First-principles data

formula & symmetry & system & theory & remark & substitution energy [eV] \\
\hline
Li$_4$Ca$_2$MgSi$_2$N$_6$ & #12 & In atom occupying a Si lattice site, 1 out of 4 & SCAN & doubtful: it includes the strain energy of another functional's geometry & 6.3 \\
Hf$_2$Au$_2$In & #136 & Pb atom occupying an In lattice site, 1 out of 8 & DFT (PBEsol) & - & 0.8 \\